Simulation summary

Crystal, Symmetry, System, Method, Remark, Result
Ir, Fm-3m, "under uniaxial tension along [110], all other stress components relaxed", r2SCAN meta-GGA, not checked against measurements; in r2SCAN an instability sets in before the peak, engineering tensile strain at the peak stress 10 %
NH3 + O → NH2 + OH reaction with all species adsorbed on Co(0001), -, -, harmonic transition-state theory on optB88-vdW//rev-vdW-DF2, the same calculation in rev-vdW-DF2 missed its lab check on barriers; a lower minimum lies just before the saddle, "log10 of the forward rate constant in s⁻¹ (200 °C, per site at unit coverages) 4.1; log10 of the forward rate constant in s⁻¹ (300 °C, per site at unit coverages) 5.6; log10 of the forward rate constant in s⁻¹ (400 °C, per site at unit coverages) 6.7"
SnCl3(NH3)⁺ + Cl + 2e⁻ channel in electron ionization of gaseous SnCl4(NH3), -, -, ωB97M-V//ωB97X-D3(BJ), not checked against measurements, thermochemical threshold energy at 0 K 10.42 eV
NbAs, I4_1md, "freestanding [100]-oriented nanowire, 1.02 nm in diameter,, 16 atoms/cell, cell formula Nb8As8", r2SCAN meta-GGA, "partly reconstructed from the ideal cut; magnetic here, unlike the bulk, perhaps spuriously", largest atomic magnetic moment 1.06 μB; lowest atomic magnetic moment (negative if opposed to the largest) -0.13 μB; net sum of the atomic magnetic moments (per 16-atom cell) 1.88 μB
"1.5×10²¹ cm⁻³ As-doped Si3Ge (P-4m2 host, Ge-site dopant fraction 12.5%)", -, "ordered alloy, periodically repeated neutral dopants, lattice constants fixed at the undoped r2SCAN values, no SOC", HSE06 on r2SCAN geometries, this method missed its lab check; the sampled k-points may miss some valleys, optical effective mass (undoped host with as many electrons in jellium) 0.438 m_e; unscreened plasma energy (undoped host with as many electrons in jellium) 2.18 eV
SrTiO3 perovskite with 1 W on Ti sites and 1 strontium vacancy per 8 f.u., -, "lowest arrangement found, stress-free, space group R3", GGA-PBEsol, not checked against measurements, "lowest zone-center optical phonon (39-atom cell, no LO-TO splitting) 45 cm-1; highest zone-center optical phonon (39-atom cell, no LO-TO splitting) 889 cm-1"
"GaN(10-10), with one F on each top Ga and one H on each top N", -, "etch step *GaF + *N + HF(g) + H2O(g) → *GaF-F + *N-H + H2O(g) (HF splitting its H-F bond over GaF and N, with H2O as the proton's relay), surface unit cell of 0.99 nm²", transition-state theory on ωB97M-V//r2SCAN+rVV10, not checked against measurements, "log10 of the rate constant of crossing the barrier in s⁻¹ (from the adsorbed state, 25 °C) -28.2; log10 of the rate constant of crossing the barrier in s⁻¹ (from the adsorbed state, 250 °C) -11.4; log10 of the rate constant of crossing the barrier in s⁻¹ (from the adsorbed state, 600 °C) -2.5"
"aqueous-phase Si–N bond cleavage by H2O, assisted by H3PO4, at the Si(NH2)2-NH linkage of the ring Si(NH2)2NH(SiH2NH) (cluster model of silicon nitride)", -, "3 additional explicit H₂O, etchant at 1 mol L⁻¹, associative reaction path", PBE0-D3(BJ)/SMD//B3LYP-D4, this method missed its lab check, Gibbs energy of the product complex relative to the separated reactants (25 °C) -153.2 kJ/mol